Calculated properties

crystal  symmetry  method  result
PbKF₃  R3c  an optimally tuned hybrid (PBE-based, with a spin-orbit correction)  calculated E_g,dir − E_g,fund (OT hybrid functional) 0.16 eV
lithium metaperiodate  Pnc2  r2SCAN  calculated density 4.97 g cm⁻³; signed distance to the hull of all other phases (positive above) 136 meV per atom; cohesive energy E_c 3.07 eV/atom